{"compound": "Hf₃TiC₃N", "space_group": "R3m, #160", "system": "+2% (0001) biaxial strain", "method": "DFT-PBE", "DOS near EF (about ±0.2 eV) [states/eV per atom]": 0.145, "strain-induced change in total energy [meV atom⁻¹]": 15.58, "average in-plane stress (tensile positive) [GPa]": 10.35}
{"compound": "ScAu2", "space_group": "Fd-3m", "method": "DFT-PBE", "DOS near EF (about ±0.2 eV) [states/eV per atom]": 1.482}
{"compound": "ordered Hf₀.₅Ti₀.₅Si₂", "space_group": "Amm2, #38", "method": "vdW-DF-cx", "remark": "doubtful: the average over energy may be far from the value at the Fermi level itself, and can even change the other way", "DOS near EF (about ±0.2 eV) [states/eV per atom]": 0.236}
{"compound": "AlCu₂Ag₂", "space_group": "R3m, #160", "system": "-0.8% (0001) biaxial strain", "method": "DFT-PBE", "DOS near EF (about ±0.2 eV) [states/eV per atom]": 0.284}